Computed values

crystal & case & method & remark & Bader charge of the reacting Al atom in the activated complex [e] & Bader charge of the reacting O atom in the activated complex [e] \\
\hline
amorphous Al$_{2}$O$_{3}$ (7.2 OH/nm²) & etch step *Al + *OH + HF(g) + HF(g) → *Al-F + HF(g) + H2O(g) (HF turning OH into H2O, with a second HF as the proton's relay), surface unit cell of 1.11 nm² & r2SCAN+rVV10 & one patch of a glass that a learned potential made; the surface is metastable, as it has a lower form & 2.60 & -1.38 \\